Computed values

[PBE+D3] In4TeSeS2 [#156]: formation energy = -0.49 eV/atom
[PW91] Ba3O2Se [#139], on the lattice of Ba3O2S: computed band gap = 1.70 eV